Ti10Si7 [P-31m]; r2SCAN; DOS at the Fermi level: 0.46 per eV per atom
Sc8Cu2In [C2/m]; r2SCAN; DOS at the Fermi level: 0.64 per eV per atom
Ba5Ga2Al3Sn [P-6m2]; r2SCAN; DOS at the Fermi level: 0.23 per eV per atom
Sc4NiCu2Al [R-3m]; r2SCAN; DOS at the Fermi level: 0.72 per eV per atom
TiNiRuIr [Pmmm]; r2SCAN; DOS at the Fermi level: 0.79 per eV per atom
Mg3PdPt2In3 [P-62m]; r2SCAN; DOS at the Fermi level: 0.31 per eV per atom
NiRu2Ir3 [P21/m]; r2SCAN; DOS at the Fermi level: 0.87 per eV per atom
MnFe5Ni6 [Cmmm]; r2SCAN; DOS at the Fermi level: 0.68 per eV per atom